Formula; Symmetry; System; Functional; Result
MoS3; Imma; -1% biaxial strain in the (001) plane; GFN1-xTB (tight binding); "DOS within ~0.2 eV of EF 0.553 states/eV per atom; strain energy per atom 2.256 meV/atom; mean in-plane normal stress in the tension-positive convention -1.622 GPa"
Zr2AuAg; Cmmm; on the lattice of Zr2AuZn; DFT (LDA); "DOS within ~0.2 eV of EF 0.991 states/eV per atom; avg. Fermi velocity vF 5.038 10⁵ m/s"
ScAgSn; F-43m; -; rev-vdW-DF2; "DOS within ~0.2 eV of EF 0.151 states/eV per atom; avg. Fermi velocity vF 3.505 10⁵ m/s"
Cs2SeI4; I4/mmm; +1.5% biaxial strain in the (001) plane; r²SCAN+D4; εs 6.8